First-principles data

compound, system, functional, remark, ⁷¹Ga NMR quadrupolar coupling parameter C_Q [MHz]
amorphous phase of InGaZnO4 (3 K/ps quench), "Ga atom (bonded to 4 O at 1.83 to 1.92 Å), quenched, defect-free, sample ID 1", r2SCAN with semicore states, such values missed their lab check; a learned potential made the glass, 17.5